MAX-phase Ti2GaC, O substitutional on C (OC), 1 out of 8 by DFT (PBEsol) → substitution energy -3.71 eV